DFT results

TlHo₂As₃O₁₂ (#88) / r2SCAN+rVV10 / density-of-states mass of the electrons: 0.43 mₑ / density-of-states mass of the holes: 7.86 mₑ / electrons' least distance to the next band, among the states near their edge: 0.29 eV / electron mass in the lightest direction: 0.43 mₑ / electron mass in the heaviest direction: 0.48 mₑ / distance from the electrons' edge to the other spin's: 0.00 eV
CdBeTe2 (Pna21) / r2SCAN+rVV10, without spin-orbit coupling, at 300 K / density-of-states mass of the electrons: 1.27 mₑ / density-of-states mass of the holes: 0.89 mₑ
BeCN₂ (#33) / a calculation of effective masses (r2SCAN on HSE06's structure, without spin-orbit coupling) / density-of-states mass of the electrons: 1.05 mₑ / density-of-states mass of the holes: 0.90 mₑ / mean hole mass: 0.76 mₑ / electrons' least distance to the next band, among the states near their edge: 0.55 eV / electron mass in the lightest direction: 0.43 mₑ / electron mass in the heaviest direction: 1.03 mₑ
GaAlAs2O8 (P-31m) / r2SCAN+rVV10 / density-of-states mass of the electrons: 0.29 mₑ / density-of-states mass of the holes: 6.47 mₑ / electrons' least distance to the next band, among the states near their edge: 2.32 eV / electron mass in the lightest direction: 0.28 mₑ / electron mass in the heaviest direction: 0.32 mₑ / distance from the electrons' edge to the other spin's: 0.00 eV
gallium antimonate (#18) / r2SCAN+rVV10 / density-of-states mass of the electrons: 0.25 mₑ / density-of-states mass of the holes: 9.80 mₑ / electrons' least distance to the next band, among the states near their edge: 4.13 eV / electron mass in the lightest direction: 0.24 mₑ / electron mass in the heaviest direction: 0.26 mₑ / distance from the electrons' edge to the other spin's: 0.00 eV
MoCdSrBaO₆ (#148) / r2SCAN+rVV10 / density-of-states mass of the electrons: 6.84 mₑ / density-of-states mass of the holes: 4.82 mₑ / electrons' least distance to the next band, among the states near their edge: 0.02 eV / electron mass in the lightest direction: 3.64 mₑ / electron mass in the heaviest direction: 4.24 mₑ / distance from the electrons' edge to the other spin's: 0.00 eV
InAg₃F₆ (#132) / r2SCAN+rVV10 / density-of-states mass of the electrons: 0.45 mₑ / density-of-states mass of the holes: 5.88 mₑ / electrons' least distance to the next band, among the states near their edge: 2.43 eV / electron mass in the lightest direction: 0.41 mₑ / electron mass in the heaviest direction: 0.54 mₑ / distance from the electrons' edge to the other spin's: 0.00 eV
SnSiO₄ (#141) / r2SCAN / density-of-states mass of the electrons: 0.30 mₑ / density-of-states mass of the holes: 2.99 mₑ / electrons' least distance to the next band, among the states near their edge: 1.94 eV / electron mass in the lightest direction: 0.30 mₑ / electron mass in the heaviest direction: 0.32 mₑ / distance from the electrons' edge to the other spin's: 0.00 eV
MgCuLiSiS₄ (#4) / r2SCAN / density-of-states mass of the electrons: 0.80 mₑ / density-of-states mass of the holes: 3.71 mₑ / electrons' least distance to the next band, among the states near their edge: 0.13 eV / electron mass in the lightest direction: 0.37 mₑ / electron mass in the heaviest direction: 0.86 mₑ / distance from the electrons' edge to the other spin's: 0.00 eV
Ag₃₁Pb₂Cu₁₆O₆₄P₁₅ (#1) / r2SCAN, without spin-orbit coupling, at 300 K / density-of-states mass of the electrons: 3.56 mₑ / density-of-states mass of the holes: 5.20 mₑ
SiC2 (P41212) / a calculation of effective masses (r2SCAN on HSE06's structure, without spin-orbit coupling) / density-of-states mass of the electrons: 2.70 mₑ / density-of-states mass of the holes: 0.58 mₑ / mean hole mass: 0.57 mₑ / electrons' least distance to the next band, among the states near their edge: 0.13 eV / electron mass in the lightest direction: 0.58 mₑ / electron mass in the heaviest direction: 1.05 mₑ
PrCs₂Te₂Br (#164) / r2SCAN+rVV10 / density-of-states mass of the electrons: 2.05 mₑ / density-of-states mass of the holes: 1.93 mₑ / electrons' least distance to the next band, among the states near their edge: 1.39 eV / electron mass in the lightest direction: 0.48 mₑ / electron mass in the heaviest direction: 4.06 mₑ / distance from the electrons' edge to the other spin's: 0.00 eV
Ho2Sn2O7 (Fd-3m) / r2SCAN+rVV10 / density-of-states mass of the electrons: 0.35 mₑ / density-of-states mass of the holes: 4.46 mₑ / electrons' least distance to the next band, among the states near their edge: 1.70 eV / electron mass in the lightest direction: 0.36 mₑ / electron mass in the heaviest direction: 0.36 mₑ / distance from the electrons' edge to the other spin's: 0.00 eV
Pb3O4 (P42/mbc) / a calculation of effective masses (r2SCAN on HSE06's structure, without spin-orbit coupling) / density-of-states mass of the electrons: 0.40 mₑ / density-of-states mass of the holes: 3.36 mₑ / mean hole mass: 1.80 mₑ / electrons' least distance to the next band, among the states near their edge: 0.97 eV / electron mass in the lightest direction: 0.40 mₑ / electron mass in the heaviest direction: 0.44 mₑ
TaBiLa₂O₇ (#63) / r2SCAN+rVV10 / density-of-states mass of the electrons: 1.27 mₑ / density-of-states mass of the holes: 1.79 mₑ / electrons' least distance to the next band, among the states near their edge: 0.08 eV / electron mass in the lightest direction: 0.42 mₑ / electron mass in the heaviest direction: 2.70 mₑ / distance from the electrons' edge to the other spin's: 0.00 eV
thortveitite-type indium germanate / r2SCAN+rVV10 / density-of-states mass of the electrons: 0.27 mₑ / density-of-states mass of the holes: 5.16 mₑ / electrons' least distance to the next band, among the states near their edge: 4.49 eV / electron mass in the lightest direction: 0.26 mₑ / electron mass in the heaviest direction: 0.29 mₑ / distance from the electrons' edge to the other spin's: 0.00 eV